Computed values

Compound  Symmetry  Case  Theory  Remark  Result
(01-12)-oriented Ti₄C₃N surface  R-3m  terminated by half a layer of CN, with 2 Ti beneath  r2SCAN  -  average surface stress (fxx + fyy)/2 (positive in tension) -0.7 N/m
AuLaSrSe₂S  Cmcm  V_S, in the growth that favours it most  r²SCAN+rVV10 with HSE06 band edges  further charges may be stable  defect formation energy at the valence band maximum (q = +2) 1.17 eV; defect formation energy at the valence band maximum (q = +1) 1.87 eV; defect formation energy at the valence band maximum (q = 0) 1.97 eV; defect formation energy at the valence band maximum (q = -1) 3.81 eV; defect formation energy at the valence band maximum (q = -2) 5.58 eV